First-principles data

Within DFT-r2SCAN, CaLaTi₂O₆ (No. 31) is found to have a magnetic moment of 0.09 μB/atom.